TiSeTe (space group R3m) by PBE+D3(BJ) => density ρ 5.962 g/cm3, average nearest-neighbour interatomic distance 2.625 angstrom, cell parameter a 3.549 angstrom, ⟨dNN⟩ (Ti site, 6-fold coordination) 2.667 angstrom; vs measured: TiSeTe (CdI2 type, P-3m1): density = 5.79 g/cm³ (X-ray diffraction)
ZrTiGe2 (space group Amm2) by LDA => density ρ 7.093 g/cm3, average nearest-neighbour interatomic distance 2.620 angstrom, cell parameter a 7.434 angstrom, cell length b 3.778 angstrom, c-axis lattice parameter 4.740 angstrom, ⟨dNN⟩ (Zr site, 12-fold coordination) 2.946 angstrom